formula  symmetry  case  method  remark  result
NiAl  Pm-3m  free-standing 1.29 nm thick (100) film, 9 atomic layers, both faces Al-terminated, 300 K, current along [010]  RPBE on rescaled r²SCAN geometries  not checked against measurements  ballistic conductance per width 16.2 G₀/nm; ballistic conductance per cross-sectional area 0.956 ×10¹⁵ S/m²; ratio to the bulk's ballistic conductance per area 0.990; ratio to the bulk's conductivity (at the same constant relaxation time) 0.947
CoSi2  Fm-3m  free-standing 3.07 nm thick (111) film, 30 atomic layers, both faces Si-terminated and cut 0.77 Å above the next Co layer, with 8.2 N atoms/nm² adsorbed in an ordered layer on the top face, 300 K, current along [1-21]  PBEsol on rescaled r²SCAN geometries  not checked against measurements  ballistic conductance per width (Fermi level shifted by -0.2 eV) 30.2 G₀/nm; ballistic conductance per width (Fermi level shifted by -0.1 eV) 29.1 G₀/nm; ballistic conductance per width (Fermi level shifted by +0.1 eV) 26.1 G₀/nm; ballistic conductance per width (Fermi level shifted by +0.2 eV) 24.4 G₀/nm
TiSi2 (titanium disilicide)  Fddd, #70  suspended (001)-oriented film, 0.64 nm in thickness,, a shortest and c longest, 3 atomic planes, 5.1 ordered O adatoms per nm² on the top side, I ∥ [100] at 300 K  RPBE on rescaled r²SCAN geometries  not checked against measurements  ballistic conductance per width 2.87 G₀/nm; ballistic conductance per cross-sectional area 0.344 ×10¹⁵ S/m²; ratio to the bulk's ballistic conductance per area 0.520; ratio to the bulk's conductivity (at the same constant relaxation time) 0.230; ratio to the clean film's ballistic conductance (along the same crystal direction) 0.554
Cu (copper)  Fm-3m, #225  suspended (111)-oriented film, 1.86 nm in thickness,, 9 layers of atoms, upper face decorated with ordered oxygen adatoms (9 nm⁻²), J ∥ [1-21], T = 300 K  RPBE on rescaled r²SCAN geometries  not checked against measurements; functionals differ widely on its moments  ballistic conductance per width (Fermi level shifted by -0.2 eV) 19.9 G₀/nm; ballistic conductance per width (Fermi level shifted by -0.1 eV) 20.9 G₀/nm; ballistic conductance per width (Fermi level shifted by +0.1 eV) 20.2 G₀/nm; ballistic conductance per width (Fermi level shifted by +0.2 eV) 21.2 G₀/nm
Al3Sc (scandium trialuminide)  Pm-3m, #221  suspended (111)-oriented film, 1.18 nm in thickness,, 5 layers of atoms, upper face decorated with ordered nitrogen adatoms (3.5 nm⁻²), J ∥ [10-1], T = 300 K  RPBE on rescaled r²SCAN geometries  not checked against measurements  ballistic conductance per width 4.57 G₀/nm; ballistic conductance per cross-sectional area 0.297 ×10¹⁵ S/m²; ratio to the bulk's ballistic conductance per area 0.528; ratio to the bulk's conductivity (at the same constant relaxation time) 0.265; ratio to the clean film's ballistic conductance (along the same crystal direction) 0.867
MoP  P-6m2  free-standing 1.12 nm thick (10-10) film, 8 atomic layers, unlike faces with the top one P-terminated, with 9.7 Cl atoms/nm² adsorbed in an ordered layer on the top face, 300 K, current along [1-210]  r²SCAN  not checked against measurements; the adsorbed atoms are so close that they probably repel and overlap  ballistic conductance per width 7.54 G₀/nm; ballistic conductance per cross-sectional area 0.521 ×10¹⁵ S/m²; ratio to the bulk's ballistic conductance per area 0.869; ratio to the bulk's conductivity (at the same constant relaxation time) 0.593; ratio to the clean film's ballistic conductance (along the same crystal direction) 0.941
Ir (iridium)  Fm-3m, #225  suspended (100)-oriented film, 3.08 nm in thickness,, 16-layer slab at 300 K, current in the [001] direction  RPBE on rescaled r²SCAN geometries  not checked against measurements  ballistic conductance per width 67.4 G₀/nm; ballistic conductance per cross-sectional area 1.68 ×10¹⁵ S/m²; ratio to the bulk's ballistic conductance per area 0.836; ratio to the bulk's conductivity (at the same constant relaxation time) 0.693
Ru  P63/mmc  free-standing 1.17 nm thick (10-10) film, 10 atomic layers, both faces Ru-terminated and cut 0.78 Å above the next layer, with 8.7 O atoms/nm² adsorbed in an ordered layer on the top face, 300 K, current along [1-210]  RPBE on rescaled r²SCAN geometries  not checked against measurements; functionals differ widely on its moments  ballistic conductance per width 18.0 G₀/nm; ballistic conductance per cross-sectional area 1.18 ×10¹⁵ S/m²; ratio to the bulk's ballistic conductance per area 0.819; ratio to the bulk's conductivity (at the same constant relaxation time) 0.593; share of the ballistic conductance in the majority spin channel 50 %; ratio to the clean film's ballistic conductance (along the same crystal direction) 0.879
NbAs  I41md  free-standing 1.77 nm thick (001) film, 12 atomic layers, unlike faces with the top one Nb-terminated, with 8.3 F atoms/nm² adsorbed in an ordered layer on the top face, 300 K, current along the less conductive in-plane <100> axis  r²SCAN  not checked against measurements  ballistic conductance per width 4.10 G₀/nm; ballistic conductance per cross-sectional area 0.180 ×10¹⁵ S/m²; ratio to the bulk's ballistic conductance per area 3.56; ratio to the bulk's conductivity (at the same constant relaxation time) 2.29
ZrN (zirconium mononitride)  Fm-3m, #225  suspended (100)-oriented film, 1.37 nm in thickness,, 6-layer slab at 300 K, current in the [001] direction  PBEsol + non-self-consistent spin-orbit coupling on rescaled r²SCAN geometries  not checked against measurements  ballistic conductance per width 15.2 G₀/nm; ballistic conductance per cross-sectional area 0.861 ×10¹⁵ S/m²; ratio to the bulk's ballistic conductance per area 0.818; ratio to the bulk's conductivity (at the same constant relaxation time) 0.761
Nb  Im-3m  free-standing 1.16 nm thick (100) film, 7 atomic layers, 300 K, current along [011]  PBEsol + non-self-consistent spin-orbit coupling on rescaled r²SCAN geometries  not checked against measurements  ballistic conductance per width (Fermi level shifted by -0.2 eV) 17.8 G₀/nm; ballistic conductance per width (Fermi level shifted by -0.1 eV) 18.5 G₀/nm; ballistic conductance per width (Fermi level shifted by +0.1 eV) 14.1 G₀/nm; ballistic conductance per width (Fermi level shifted by +0.2 eV) 13.6 G₀/nm
PtAl  P213, #198  suspended (100)-oriented film, 0.49 nm in thickness,, 4 atomic planes, Al/Pt-terminated top and bottom, each cut 0.92 Å above the next Al/Pt plane, 300 K, J ∥ lower-σ in-plane <100> axis  PBEsol + non-self-consistent spin-orbit coupling on rescaled r²SCAN geometries  not checked against measurements  ballistic conductance per width (Fermi level shifted by -0.2 eV) 4.19 G₀/nm; ballistic conductance per width (Fermi level shifted by -0.1 eV) 4.29 G₀/nm; ballistic conductance per width (Fermi level shifted by +0.1 eV) 3.80 G₀/nm; ballistic conductance per width (Fermi level shifted by +0.2 eV) 4.08 G₀/nm
IrAl  Pm-3m, #221  suspended (100)-oriented film, 0.45 nm in thickness,, 3 atomic layers, Al-terminated on both sides, T = 300 K, transport along [010]  r²SCAN  not checked against measurements  ballistic conductance per width (Fermi level shifted by -0.2 eV) 4.64 G₀/nm; ballistic conductance per width (Fermi level shifted by -0.1 eV) 5.07 G₀/nm; ballistic conductance per width (Fermi level shifted by +0.1 eV) 6.42 G₀/nm; ballistic conductance per width (Fermi level shifted by +0.2 eV) 6.74 G₀/nm
TaAs (tantalum monoarsenide)  I41md, #109  suspended (100)-oriented film, 1.21 nm in thickness,, 7-layer slab at 300 K, current in the [010] direction  PBEsol + non-self-consistent spin-orbit coupling on rescaled r²SCAN geometries  not checked against measurements; functionals differ widely on its moments  ballistic conductance per width (Fermi level shifted by -0.2 eV) 3.04 G₀/nm; ballistic conductance per width (Fermi level shifted by -0.1 eV) 3.02 G₀/nm; ballistic conductance per width (Fermi level shifted by +0.1 eV) 2.12 G₀/nm; ballistic conductance per width (Fermi level shifted by +0.2 eV) 2.03 G₀/nm
Mo  Im-3m  free-standing 0.73 nm thick (111) film, 8 atomic layers, with 5.8 Cl atoms/nm² adsorbed in an ordered layer on the top face, 300 K, current along [10-1]  RPBE on rescaled r²SCAN geometries  not checked against measurements  ballistic conductance per width 5.72 G₀/nm; ballistic conductance per cross-sectional area 0.605 ×10¹⁵ S/m²; ratio to the bulk's ballistic conductance per area 0.518; ratio to the bulk's conductivity (at the same constant relaxation time) 0.152; ratio to the clean film's ballistic conductance (along the same crystal direction) 0.803
WC (tungsten monocarbide)  P-6m2, #187  suspended (0001)-oriented film, 0.71 nm in thickness,, 5 atomic layers, W-terminated on both sides, T = 300 K, transport along [1-100]  RPBE on rescaled r²SCAN geometries  not checked against measurements  ballistic conductance per width (Fermi level shifted by -0.2 eV) 5.76 G₀/nm; ballistic conductance per width (Fermi level shifted by -0.1 eV) 5.40 G₀/nm; ballistic conductance per width (Fermi level shifted by +0.1 eV) 4.81 G₀/nm; ballistic conductance per width (Fermi level shifted by +0.2 eV) 4.53 G₀/nm
MoSi2 (moly disilicide)  I4/mmm, #139  suspended (110)-oriented film, 1.81 nm in thickness,, 8 layers of atoms, upper face decorated with ordered hydrogen adatoms (5.6 nm⁻²), J ∥ [1-10], T = 300 K  r²SCAN  not checked against measurements  ballistic conductance per width 5.13 G₀/nm; ballistic conductance per cross-sectional area 0.219 ×10¹⁵ S/m²; ratio to the bulk's ballistic conductance per area 1.95; ratio to the bulk's conductivity (at the same constant relaxation time) 1.67; ratio to the clean film's ballistic conductance (along the same crystal direction) 0.829
Mo3Al  Pm-3n, #223  suspended (111)-oriented film, 0.46 nm in thickness,, 7 atomic layers, Al-terminated on both sides, T = 300 K, transport along [10-1]  RPBE on rescaled r²SCAN geometries  not checked against measurements  ballistic conductance per width (Fermi level shifted by -0.2 eV) 1.15 G₀/nm; ballistic conductance per width (Fermi level shifted by -0.1 eV) 1.89 G₀/nm; ballistic conductance per width (Fermi level shifted by +0.1 eV) 2.37 G₀/nm; ballistic conductance per width (Fermi level shifted by +0.2 eV) 2.45 G₀/nm
CuAl2 (copper dialuminide)  I4/mcm, #140  suspended (110)-oriented film, 0.99 nm in thickness,, atomic layers: 9, termination: Al on both faces, as-cut spacing to next Al layer: 1.35 Å, adsorbate: ordered O on top face, coverage: 4.9 atoms/nm², temperature: 300 K, transport direction: [1-1-1]  PBEsol on rescaled r²SCAN geometries  not checked against measurements  ballistic conductance per width 7.85 G₀/nm; ballistic conductance per cross-sectional area 0.613 ×10¹⁵ S/m²; ratio to the bulk's ballistic conductance per area 0.624; ratio to the bulk's conductivity (at the same constant relaxation time) 0.404; ratio to the clean film's ballistic conductance (along the same crystal direction) 0.633
CoAl (cobalt monoaluminide)  Pm-3m, #221  suspended (110)-oriented film, 0.8 nm in thickness,, 4 layers of atoms, upper face decorated with ordered nitrogen adatoms (8.9 nm⁻²), J ∥ [001], T = 300 K  RPBE on rescaled PBEsol geometries  not checked against measurements  ballistic conductance per width (Fermi level shifted by -0.2 eV) 7.27 G₀/nm; ballistic conductance per width (Fermi level shifted by -0.1 eV) 4.53 G₀/nm; ballistic conductance per width (Fermi level shifted by +0.1 eV) 5.37 G₀/nm; ballistic conductance per width (Fermi level shifted by +0.2 eV) 5.39 G₀/nm
Os (osmium)  P63/mmc, #194  suspended (0001)-oriented film, 3.02 nm in thickness,, 14-layer slab at 300 K, current in the [1-100] direction  r²SCAN  not checked against measurements  ballistic conductance per width (Fermi level shifted by -0.2 eV) 48.1 G₀/nm; ballistic conductance per width (Fermi level shifted by -0.1 eV) 46.3 G₀/nm; ballistic conductance per width (Fermi level shifted by +0.1 eV) 47.5 G₀/nm; ballistic conductance per width (Fermi level shifted by +0.2 eV) 48.5 G₀/nm
W (wolfram)  Im-3m, #229  suspended (110)-oriented film, 1.79 nm in thickness,, 8-layer slab at 300 K, current in the [1-1-1] direction  PBEsol on rescaled r²SCAN geometries  not checked against measurements  ballistic conductance per width 25.2 G₀/nm; ballistic conductance per cross-sectional area 1.09 ×10¹⁵ S/m²; ratio to the bulk's ballistic conductance per area 1.15; ratio to the bulk's conductivity (at the same constant relaxation time) 0.939
Rh  Fm-3m  free-standing 0.66 nm thick (111) film, 3 atomic layers, with 8 Cl atoms/nm² adsorbed in an ordered layer on the top face, 300 K, current along [10-1]  RPBE on rescaled r²SCAN geometries  not checked against measurements; the adsorbed atoms are so close that they probably repel and overlap  ballistic conductance per width (Fermi level shifted by -0.2 eV) 13.7 G₀/nm; ballistic conductance per width (Fermi level shifted by -0.1 eV) 14.0 G₀/nm; ballistic conductance per width (Fermi level shifted by +0.1 eV) 12.8 G₀/nm; ballistic conductance per width (Fermi level shifted by +0.2 eV) 13.1 G₀/nm
RuAl (ruthenium monoaluminide)  Pm-3m, #221  suspended (111)-oriented film, 0.78 nm in thickness,, 9 atomic layers, Al-terminated on both sides, ordered H adlayer of 6.5 atoms/nm² on the top surface, T = 300 K, transport along [1-21]  PBEsol on rescaled r²SCAN geometries  not checked against measurements  ballistic conductance per width 5.95 G₀/nm; ballistic conductance per cross-sectional area 0.596 ×10¹⁵ S/m²; ratio to the bulk's ballistic conductance per area 0.434; ratio to the bulk's conductivity (at the same constant relaxation time) 0.245; ratio to the clean film's ballistic conductance (along the same crystal direction) 1.11
Al (aluminium)  Fm-3m, #225  suspended (100)-oriented film, 2.99 nm in thickness,, 15-layer slab at 300 K, current in the [011] direction  RPBE on rescaled r²SCAN geometries  not checked against measurements  ballistic conductance per width 52.4 G₀/nm; ballistic conductance per cross-sectional area 1.33 ×10¹⁵ S/m²; ratio to the bulk's ballistic conductance per area 0.923; ratio to the bulk's conductivity (at the same constant relaxation time) 0.855
NiSi2 (nickel disilicide)  Fm-3m, #225  suspended (110)-oriented film, 0.38 nm in thickness,, 2-layer slab at 300 K, current in the [1-10] direction  PBEsol on rescaled r²SCAN geometries  not checked against measurements  ballistic conductance per width 2.45 G₀/nm; ballistic conductance per cross-sectional area 0.497 ×10¹⁵ S/m²; ratio to the bulk's ballistic conductance per area 0.852; ratio to the bulk's conductivity (at the same constant relaxation time) 0.648
RhAl  Pm-3m  free-standing 1.05 nm thick (110) film, 5 atomic layers, 300 K, current along [1-10]  RPBE on rescaled r²SCAN geometries  not checked against measurements  ballistic conductance per width (Fermi level shifted by -0.2 eV) 6.04 G₀/nm; ballistic conductance per width (Fermi level shifted by -0.1 eV) 5.63 G₀/nm; ballistic conductance per width (Fermi level shifted by +0.1 eV) 5.36 G₀/nm; ballistic conductance per width (Fermi level shifted by +0.2 eV) 6.52 G₀/nm
Au (gold)  Fm-3m, #225  suspended (111)-oriented film, 1.91 nm in thickness,, 8-layer slab at 300 K, current in the [10-1] direction  RPBE on rescaled r²SCAN geometries  not checked against measurements  ballistic conductance per width 21.7 G₀/nm; ballistic conductance per cross-sectional area 0.865 ×10¹⁵ S/m²; ratio to the bulk's ballistic conductance per area 0.992; ratio to the bulk's conductivity (at the same constant relaxation time) 0.964
PtSi (platinum monosilicide)  Pnma, #62  suspended (100)-oriented film, 0.84 nm in thickness,, 12-atomic-layer slab, both surfaces Si-terminated, unrelaxed spacing of 0.96 Å to the subsurface Pt layer, T = 300 K, transport along [001]  PBEsol + non-self-consistent spin-orbit coupling on rescaled r²SCAN geometries  not checked against measurements  ballistic conductance per width (Fermi level shifted by -0.2 eV) 3.41 G₀/nm; ballistic conductance per width (Fermi level shifted by -0.1 eV) 3.69 G₀/nm; ballistic conductance per width (Fermi level shifted by +0.1 eV) 3.77 G₀/nm; ballistic conductance per width (Fermi level shifted by +0.2 eV) 4.14 G₀/nm
Pd2Si (dipalladium silicide)  P-62m, #189  suspended (10-10)-oriented film, 1.12 nm in thickness,, 14-atomic-layer slab, both surfaces Pd-terminated, unrelaxed spacing of 0.34 Å to the subsurface Si layer, T = 300 K, transport along [1-210]  PBEsol on rescaled r²SCAN geometries  not checked against measurements  ballistic conductance per width (Fermi level shifted by -0.2 eV) 5.31 G₀/nm; ballistic conductance per width (Fermi level shifted by -0.1 eV) 4.02 G₀/nm; ballistic conductance per width (Fermi level shifted by +0.1 eV) 5.37 G₀/nm; ballistic conductance per width (Fermi level shifted by +0.2 eV) 5.32 G₀/nm
TaP (tantalum monophosphide)  I41md, #109  suspended (100)-oriented film, 0.66 nm in thickness,, 4-layer slab at 300 K, current in the [001] direction  PBEsol + non-self-consistent spin-orbit coupling on rescaled r²SCAN geometries  not checked against measurements  ballistic conductance per width 1.75 G₀/nm; ballistic conductance per cross-sectional area 0.205 ×10¹⁵ S/m²; ratio to the bulk's ballistic conductance per area 10.8; ratio to the bulk's conductivity (at the same constant relaxation time) 9.55
WSi2 (tungsten silicide)  I4/mmm, #139  suspended (110)-oriented film, 1.14 nm in thickness,, 5-layer slab at 300 K, current in the [1-1-1] direction  PBEsol on rescaled r²SCAN geometries  not checked against measurements  ballistic conductance per width 6.59 G₀/nm; ballistic conductance per cross-sectional area 0.450 ×10¹⁵ S/m²; ratio to the bulk's ballistic conductance per area 2.68; ratio to the bulk's conductivity (at the same constant relaxation time) 1.41